Calculated properties

When La2Ni2Al [Immm] is calculated with DFT-r2SCAN, the density of states within about 0.2 eV of the Fermi energy is 0.742 states/eV per atom.
We ran HSEsol on Ru₅Ni [No. 187] and found that its density of states within about 0.2 eV of the Fermi energy is 0.658 states/eV per atom.
We ran DFT-PBEsol on Ta2Ru [I4/mmm] and found that its density of states within about 0.2 eV of the Fermi energy is 0.882 states/eV per atom, its average Fermi velocity is 3.890 10⁵ m/s, its arithmetic mean of the Voigt and Reuss shear moduli is 79.36 GPa, its E_VRH is 215.8 GPa, its elastic constant C11 is 327.5 GPa and its elastic constant C12 is 268.7 GPa.
When Li₅Pd [No. 189] (in the unit cell of Mg₅Pd) is calculated with DFT-PBEsol, the density of states within about 0.2 eV of the Fermi energy is 0.361 states/eV per atom.